Computed values

melt-quenched amorphous InGaZnO4 (quench rate 270 K/ps), Zn atom (bonded to 4 O; 2.62 Å from the defect) at interstitial H (charge +1; as a hydroxyl; nearest metals Zn at 2.6 Å, Zn at 2.6 Å, Zn at 2.7 Å, In at 2.9 Å and Ga at 3.1 Å) / HSE06 on r2SCAN geometries (remark: such values missed their lab check; a learned potential made the glass; the sign means little, as η is near 1) / C_Q (e²qQ/h) of ⁶⁷Zn: -22.1 MHz